r²SCAN+rVV10 predicts that a Cl atom (bonded to 3 Ta of the surface) of reacted MoO2Cl2 (split into ClMo (on Ta), 2 × O (on Ta) and Cl (on Ta)) on bare θ-TaN(0001), ending in Ta (at a coverage of 1.12/nm²) (remark: the surface is metastable, as it has a lower form; other products may be lower) has a d_min(Cl_ads–Ta_surf) of 2.50 Å, a d_max(Cl–Ta) to the surface of 2.54 Å and a height relative to the topmost heavy atom of the surface before adsorption of 1.8 Å.